Calculated properties

Calculations on As6In8PSb (space group Pmm2, #25) with r²SCAN yield a calculated gap between the highest occupied and lowest unoccupied levels of 0.059 eV.